First-principles data

compound  symmetry  system  theory  remark  calculated band-gap energy [eV]  experimental value
TiPt2SSe5  Cm  -  HSE06+D3  -  0.9  -
TaMnAl2  P4/mmm  -  HSE06  doubtful: it relaxed to a cell whose proportions differ from the given one's by over 8%  0.0  -
Ba2Pd2SeS3  P-1  -  HSE12  -  1.7  -
Cu3TaS3Te  R3m  under uniaxial strain of +2% in the [1-100] direction  B3LYP  -  2.9  -
SrPdH6  R-3m  -  DSH  -  3.2  -
Co4Ag3  R-3m  under uniaxial strain of -1.5% in the [11-20] direction  PBEsol+DMFT  -  0.0  -
Sr2Al2Te5  P-3m1  -  PBEsol+D3  doubtful: the gap is so narrow that the bands may be crossed or inverted  0.1  -
InS  Fm-3m  at 1.5 GPa  r²SCAN  -  0.0  InS (orthorhombic, Pnnm) at ambient pressure: band gap 1.9 eV